We ran a fit to the RPA's screening (on r2SCAN's bands) on alpha-B<sub>2</sub>O<sub>3</sub> (P3<sub>1</sub>21, #152) and found that its inverse range of the screening is 1.47 Å⁻¹.